DFT results

CCSD(T)//ωB97X-D3(BJ) run on gas-phase dissociative ionization e⁻ + SnMeEt → SnMe⁺ + C2H5 + 2 e⁻ (remark: not checked against measurements) finished: thermochemical threshold energy at 0 K = 8.98 eV
r2SCAN run on nitrogen substituting for oxygen in amorphous indium gallium zinc oxide (In:Ga:Zn = 1:1:4), charge 0, with N bonded to Zn at 1.85 Å, Zn at 1.90 Å, Zn at 1.93 Å, In at 2.37 Å (remark: a learned potential made the glass) finished: Bader charge of that N = -1.21 e
r²SCAN with semicore states run on amorphous InGaZnO4, Ga atom (bonded to 4 O at 1.81 to 1.87 Å) (the higher in coupling of 2 such), defect-free, quenched sample 5 (remark: such values missed their lab check; a learned potential made the glass) finished: quadrupole coupling C_Q of ⁷¹Ga = 17.8 MHz
HSE06-D3(BJ)//r²SCAN+rVV10 run on H/Si0.5Ge0.5(100)-(2×1) (two H per dimer, one on each atom), reaction Ge-H* + SiH2Cl2 → Ge-Cl* + SiH3Cl, cell footprint 1.22 nm² (remark: not checked against measurements; one random arrangement of the alloy) finished: reaction energy (from the separated reactants to the adsorbed products) = -0.24 eV, reaction energy (from the separated reactants to the separated products) = 0.12 eV, desorption energy of the gaseous product = 0.35 eV
r²SCAN ΔSCF on r²SCAN+rVV10 geometries run on bare Cu(111), Cl atom (bonded to Ta) of intact adsorbed TaCl5, coverage 1.14 per nm² (remark: its lab check passed, but had no case like this; a charge-transfer final state, so the main line may lie higher) finished: core-level Cl 2p3/2 binding energy (from the Fermi level, calibrated to one measured line) = 197.99 eV
PBE0-D3(BJ)/SMD//B3LYP-D4 run on H3O⁺-assisted cleavage of the In–N bond by HF in water for the In(OH)F(H2O)-NHIn(OH)2(H2O) cluster model of InN, route starting with metal binding of the new group, in 1 M pre-associated etchant with 3 extra explicit solvent waters (remark: this method missed its lab check; includes the metal's uptake of water; the metal may hold too few waters; forms with a further bridge, which can be much lower, were left out) finished: Gibbs energy of the reactant complex relative to the separated reactants (25 °C) = -92.1 kJ/mol, Gibbs energy of the first transition state relative to the separated reactants (In-F forms, 25 °C) = -79.8 kJ/mol, Gibbs energy of the intermediate relative to the separated reactants (with the bond whole and a new group other than water on the metal, 25 °C) = -108.4 kJ/mol, Gibbs energy of the second transition state relative to the separated reactants (In-N breaks and H transfer, 25 °C) = -31.7 kJ/mol, Gibbs energy of the product complex relative to the separated reactants (25 °C) = -110.0 kJ/mol
rev-vdW-DF2 run on O2 adsorbate on the Si termination of HfSi(210) (axis convention b < c < a) (remark: this method missed its lab check; some starts fell apart, so it may be short-lived) finished: adsorption energy (negative if bound) = -2.86 eV, formation energy (against H2O(g) and H2(g)) = 1.99 eV
LAK on r²SCAN geometries run on amorphous indium zinc oxide with an atomic In:Zn ratio of 5:1, In atom (bonded to 5 O at 2.00 to 2.24 Å), melt-quench model no. 2, without defects (remark: such values missed their lab check, which had only other elements; a learned potential made the glass) finished: quadrupole coupling C_Q of ¹¹⁵In = -214 MHz
ωB97M-V//PBE0-D3(BJ) run on the gas-phase reaction Al(CH3CH(CH2)CH3)Br2 → Al(CH3CHCH2)Br2 + CH3 (remark: not checked against measurements) finished: reaction enthalpy at 298 K = 331.2 kJ/mol
HSE06-D3(BJ)//r²SCAN+rVV10 run on Si(111):H with one H per top Si, etch step (*Si)3SiH + Br2(g) → (*Si)2SiHBr + *SiBr (Br2 breaking the Si-Si back bond), simulation cell with a 1.15 nm² cross-section parallel to the surface (remark: not checked against measurements; a ligand bridges two atoms, which the equation doesn't show; other bonds change too) finished: reaction energy (from the separated reactants to the product) = 0.19 eV
r2SCAN run on AlN, Cd substitutional on Al (Cd_Al), most stable configuration of each charge state (remark: not checked against measurements) finished: lowest principal value of the elastic dipole (positive if it expands the crystal) (charge -1, Fermi level at the valence band top) = 7.7 eV, middle principal value of the elastic dipole (positive if it expands the crystal) (charge -1, Fermi level at the valence band top) = 17.1 eV, highest principal value of the elastic dipole (positive if it expands the crystal) (charge -1, Fermi level at the valence band top) = 17.1 eV
PBEsol with a finer k-mesh on r²SCAN+rVV10 geometries run on Hf0.5Zr0.5O2(001) thin-film capacitor (polar Pca21 phase, SrO-terminated SrVO3(001) electrodes, short-circuited), 8 cation planes thick, ordered alloy, cubic perovskite SrVO3 strained to fit the film, abrupt single-domain model, polarization counted from cubic fluorite (remark: the same calculation in HSE06 missed its lab check; the electrode is strained by up to 6.8%; sensitive to spin) finished: electron barrier (interface that the polarization points away from) = 1.46 eV, electron barrier (interface that the polarization points toward) = 1.83 eV, hole barrier (interface that the polarization points away from) = 2.59 eV, hole barrier (interface that the polarization points toward) = 2.22 eV
r²SCAN molecular dynamics run on bare Mo(110) slab, one impact of a neutral 35 eV Ar atom, incident along the normal, on a line that passes 0.87 Å from Mo at the top and 0.84 Å from Mo 2.1 Å below the top, slab at 0 K (remark: one trajectory, not a mean) finished: kinetic energy of the atoms that stay (at the run's end, after 197 fs) = 7.88 eV, gain in potential energy (at the run's end, after 197 fs) = 10.44 eV, energy carried off by the damping that stands for the surrounding solid (at the run's end, after 197 fs) = 6.49 eV
RPBE//r²SCAN+rVV10 run on bare bixbyite-type In2O3(111), reaction InCl3(THF)* + 3 H* (on O) → In vacancy holding 3 H + InCl3(THF)(g) at a top In atom (originally bonded to 5 O), simulation cell with a 1.78 nm² cross-section parallel to the surface (remark: not checked against measurements; a state may be metastable; the last uptake includes an O atom's return to its site) finished: desorption energy of the etch product = 0.96 eV
HSE06 run on cubic BAs (F-43m), Co substitutional on B (Co_B), μi = μi(pure element) for every species (remark: a hybrid suits this metal reservoir poorly; not checked against measurements) finished: formation energy with Fermi level in mid gap = 1.53 eV, most stable charge with Fermi level in mid gap = -1 e, formation energy with Fermi level at valence band top (charge +1) = 1.87 eV, formation energy with Fermi level at valence band top (charge 0) = 1.90 eV, formation energy with Fermi level at valence band top (charge -1) = 2.44 eV
r²SCAN+rVV10//rev-vdW-DF2 run on decomposition of adsorbed cyclo[C(CH2CH3)(SiH)CHCHCHCH] to adsorbed cyclo[C(CH2CH3)(Si)CHCHCHCH] and adsorbed H on Si-terminated IrSi(011) (cell axes b < a < c) (remark: not checked against measurements) finished: reaction energy (each species adsorbed separately) = 0.22 eV
RPBE on rescaled r²SCAN geometries run on Ir (Fm-3m), free-standing (110) slab, 2.32 nm thick,, 17-layer slab (remark: this method missed its lab check on elements' work functions) finished: work function = 4.75 eV
r²SCAN+rVV10//rev-vdW-DF2 run on the reaction Ni(CH2CHCH2)(Cp)* + H* → Ni(CH2CHCH2)* + CpH* on Si-terminated NiSi2(111) (remark: the same calculation in rev-vdW-DF2 missed its lab check; the path may rise further; only an estimate, as no saddle converged) finished: activation barrier from the separately adsorbed reactants = 1.20 eV
HSE06-D3(BJ)//r²SCAN+rVV10 run on fluorinated wurtzite ZnO(10-10), with 11.9 F per nm², reaction Zn(dmae)2* → Zn vacancy + Zn(dmae)2(g) (dmae = 2-dimethylaminoethoxide) at a top Zn atom (originally bonded to 4 F and 1 O), 1.34 nm² cell (remark: not checked against measurements; the surface is metastable, as it has a lower form) finished: desorption energy of the etch product = 3.49 eV
B3LYP-D4/C-PCM run on third transition state (TS3) in the mechanism by which HF breaks the Si–O bond of SiF3-OSi(OH)2F (a cluster representing SiO2) in water, 3 further explicit waters, etchant at 1 mol/L, associative path; at this point: H transfer finished: Si-O distance (bond to the leaving group) = 1.883 Å, magnitude of the imaginary frequency = 231 cm-1
HISS run on ZnSe, Ni substitutional on Zn (Ni_Zn), spin-polarized, total moment 2 μB at charge state 0 and 1 μB at charge state -1 (remark: such values missed their lab check) finished: emission width at 0 K (electron capture at charge 0) = 0.16 eV, emission width at 0 K (hole capture at charge -1) = 0.16 eV
optB88-vdW//r²SCAN+rVV10 run on bare TiN(100) surface, reaction [C2F3O2]* + Ru(tmm)(CO)3 → [C2F3O2]Ru(tmm)(CO)2* + CO (Ru(tmm)(CO)3 = tricarbonyl(trimethylenemethane)ruthenium) at a full inhibitor layer of CF3COOH (bound by CF3COOH → C2O2F3* + ½ H2; 5.6 per nm²), cell footprint 1.78 nm² (remark: not checked against measurements; from a constrained structure, not a true saddle) finished: transition-state energy (relative to the separated reactants) = 7.43 eV
HSE06 run on La5Ni6In11 (Cmmm), r2SCAN-optimized geometry with lattice parameters c < a < b finished: ballistic conductance per area (across the (111) plane) = 0.233 ×10¹⁵ S/m²
r²SCAN+rVV10 on rescaled PBEsol geometries run on Al (Fm-3m), large monolayer island on the (100) surface, unreconstructed, Wulff shape at 0 K from the step along [010] and the step along [011] (remark: this method missed its lab check; not converged with the slab's thickness or the k-mesh) finished: ratio of the island's greatest width to its least = 1.30, share of the island's perimeter (taken by the step along [010]) = 13 %, share of the island's perimeter (taken by the step along [011]) = 87 %
HSE06-D3(BJ)//r²SCAN+rVV10 run on amorphous SiO2 with 4.1 OH/nm², reaction Ru(chd)(CO)3 → Ru(chd)(CO)2* + CO (Ru(chd)(CO)3 = tricarbonyl(1,3-cyclohexadiene)ruthenium), cell footprint 1.45 nm² (remark: not checked against measurements; one patch of a glass that a learned potential made; the slab has a lower form) finished: reaction energy (from the separated reactants to the adsorbed products) = 0.62 eV, reaction energy (from the separated reactants to the separated products) = 0.76 eV, desorption energy of the gaseous product = 0.14 eV
transition-state theory on rev-vdW-DF2//r²SCAN+rVV10 run on amorphous Al2O3 with 7.2 OH/nm², reaction O-H* + butanal → O-(butanal·H)*, surface cell area 1.11 nm², p = 10 Pa (remark: this method missed its lab check on sticking probabilities; includes a surface proton's move; one patch of a glass that a learned potential made; other bonds change too; the product can fall back, so it assumes a further step that takes 1 s; the slab has a lower form; with estimated vibrations) finished: log10 of the net rate per site in s⁻¹, ignoring competing reactions (150 °C) = -14.3, log10 of the net rate per site in s⁻¹, ignoring competing reactions (250 °C) = -14.4, log10 of the net rate per site in s⁻¹, ignoring competing reactions (350 °C) = -14.5, log10 of the net rate per site in s⁻¹, ignoring competing reactions (450 °C) = -14.5
ωB97M-V without VV10//ωB97X-D3(BJ) run on gaseous RuMe2, name: dimethylruthenium finished: dipole moment = 1.63 D
ωB97M-V//ωB97X-D3(BJ) run on gas-phase dissociation NiF(dmamp) → NiF + dmamp, dmamp: 1-dimethylamino-2-methyl-2-propoxo (remark: not checked against measurements) finished: bond dissociation energy at 0 K = 4.55 eV
r2SCAN run on S_Si at the CoSi2(111)/β-Si3N4(0001) coincidence interface (Si-terminated CoSi2), solute substitution for Si at a distance of 0.7 Å from the interface plane, one solute per 0.49 nm², 4:1 surface-cell coincidence, 0° rotation, strain on Si3N4 -1.2% and -1.2% (remark: not checked against measurements; an idealized interface, with no sites tried inside the Si3N4) finished: segregation energy from a substitutional site in bulk CoSi2 (negative if bound) = 0.84 eV
transition-state theory on optB88-vdW//r²SCAN+rVV10 run on amorphous Si3N4 with 4.3 NH2 and 4.3 NH per nm², reaction N-H* + MoCl5 → N-MoCl4* + HCl at a full inhibitor layer of methanesulfonic acid (bound by MeSO3H + NH2* → CH3SO3* + NH3; 3.4 per nm²), less one molecule per cell,, 1.16 nm² cell, gas at 10 Pa (remark: not checked against measurements; its edge-sharing tetrahedra may be unusually reactive; one patch of a glass that a learned potential made; the slab has a lower form; with estimated vibrations) finished: log10 of the net rate per site in s⁻¹, ignoring competing reactions (250 °C) = -0.3, log10 of the net rate per site in s⁻¹, ignoring competing reactions (400 °C) = 0.1, log10 of the net rate per site in s⁻¹, ignoring competing reactions (550 °C) = 0.3
rev-vdW-DF2 run on BH* dissociation to B* and H* on the Rh(211) surface (remark: this method missed its lab check; no saddle was found on the path) finished: energy of the proposed path's top above the adsorbed reactant = 0.00 eV
PBE0-D3(BJ)//ωB97X-D3(BJ) run on gas-phase dissociation GeCl2(NHMe2) → GeCl(NHMe2) + Cl (remark: not checked against measurements) finished: bond dissociation energy at 0 K = 4.15 eV